First-principles data

## Ru4CoNi3 (Imm2, no. 44), at a pressure of 10 GPa
PET-OMat-S (machine-learned potential) results
volume per atom: 12.0 Å3/atom

## Mg6MnAs2 (P-62m, no. 189), uniaxial strain ∥ [0001]: +1.5%
GGA-PBEsol results
elastic strain energy: 0.792 meV per atom
longitudinal stress in uniaxial tension (+) or compression (−): 0.671 GPa

## C5H5Br5 (P21/c), at 4 GPa
PBEsol0 results
calculated Eg: 5.37 eV

## MgCu7O8 (Cm, no. 8)
SevenNet-l3i5 (machine-learned potential) results
remark: doubtful: it relaxed to a cell whose proportions differ from the given one's by over 8%
enthalpy of formation: -0.67 eV per atom

## Lu2Ir5B4 (Fmmm)
r²SCAN results
D_calc: 15.16 g cm⁻³
nearest-neighbor distance averaged over all atoms: 2.291 Å
lattice parameter along the a axis: 5.448 Å
b-axis lattice constant: 9.585 Å
cell length c: 11.36 Å
average Ir-site bond length (4 nearest neighbors): 2.165 Å

## UIrGa5 (P4/mmm, no. 123), uniaxial strain ∥ [100]: +0.5%
SevenNet-0 (machine-learned potential) results
remark: without LO-TO splitting
highest Γ-point phonon frequency: 217 1/cm

## AuAsS (Pca21)
HSE06+D3 results
calculated direct gap Eg,dir: 1.289 eV

## RhRu6 (R-3m, no. 166)
PET-OMAD-S (machine-learned potential) results
bulk modulus B: 317 GPa

## C2H3AuClN (P2_1/m, no. 11)
DD-PBE0 results
calculated direct gap Eg,dir: 5.685 eV
median photon energy of the optical transitions: 10.73 eV

## Hf4N3 (C2/m)
AM05 results
density of states within about 0.2 eV of the Fermi energy: 0.345 states/eV per atom

## Fe2TeS6 (P4_2/mnm, no. 136)
AM05 results
net magnetic moment μ: 0.54 μ_B/atom

## Pd3TaTeSe7 (Pm, no. 6), uniaxial strain ∥ [001]: -2.4%
HSE06+D3(BJ) results
density of states within about 0.4 eV of the Fermi energy: 0.300 states/eV per atom
elastic strain energy: 3.010 meV per atom
longitudinal stress in uniaxial tension (+) or compression (−): -1.919 GPa

## Al5PtCo2 (I4/mmm, no. 139)
optPBE-vdW results
density of states within about 0.2 eV of the Fermi energy: 0.531 states/eV per atom
G_Hill: 49.58 GPa
VRH Young's modulus: 133.2 GPa
elastic modulus C11: 238.8 GPa
elastic modulus C12: 80.76 GPa
elastic modulus C13: 126.0 GPa

## InGa3P4 (P-4m2)
LDA results
direction-averaged hole mass mh (harmonic mean): 0.182 mₑ

## NbPd3Au5 (Imm2)
r²SCAN results
volume per atom: 16.6 Å3/atom

## ordered Hf0.25Zr0.75O2 (P1, no. 1)
WC results
volume per atom: 11.2 Å3/atom

## Ca5MgIr2O12 (P1, no. 1)
HSE results
net magnetic moment μ: 0.30 μ_B/atom

## Hg3Cd3SSe5 (P3m1, no. 156)
HSE results
calculated Eg: 0.55 eV

## PdAgCuO4 (Imma, no. 74), biaxial ε∥ = -1%, (001) plane
r²SCAN results
volume per atom: 11.8 Å3/atom

## KLaHf2O6 (Amm2, no. 38)
SCAN results
enthalpy of formation: -3.66 eV per atom

## MgNa2SnS4 (P-42m, no. 111)
PET-OMAD-S (machine-learned potential) results
volume per atom: 25.8 Å3/atom

## rock-salt ScP (Fm-3m)
r²SCAN results
density of states within about 0.2 eV of the Fermi energy: 0.103 states/eV per atom
total energy with respect to the NiAs structure type: -114.2 meV per atom

## ordered Sn0.5Ge0.5Te (P4/mmm, no. 123)
rVV10 results
enthalpy of formation: -0.19 eV per atom

## USbS (I4/mmm)
HSE results
remark: doubtful: it includes the strain energy of another functional's geometry
enthalpy of formation: -1.28 eV per atom